Simulation summary

[r²SCAN] OsPt3Si4 (space group Pm): atomic volume = 15 Å^3/atom
[r2SCAN+D4] TeSe2 (space group R-3m): atomic volume = 28 Å^3/atom
[HSE06] BeAl2SiN4 (space group Pc): atomic volume = 9 Å^3/atom
[revTPSS] Ti4CrC5 (space group R-3m): atomic volume = 10 Å^3/atom
[r2SCAN+rVV10] SrLa2O4 (space group Fd-3m): atomic volume = 19 Å^3/atom
[r²SCAN] CeTc4P2 (space group Cmmm): atomic volume = 16 Å^3/atom
[r2SCAN+U] Nd2CoMnO6 (space group P21/c): atomic volume = 12 Å^3/atom
[r²SCAN] MgGaGeN3 (space group Cc): atomic volume = 12 Å^3/atom
[r²SCAN] Mg2SiSe4 (space group Pnma): atomic volume = 23 Å^3/atom
[r2SCAN+rVV10] Y10Tl3Sb3 (space group P-62m): atomic volume = 28 Å^3/atom
[r2SCAN+U] Ca2FeSbO6 (space group P21/c): atomic volume = 12 Å^3/atom
[r2SCAN+rVV10] Li2CeCl6 (space group P-31m): atomic volume = 24 Å^3/atom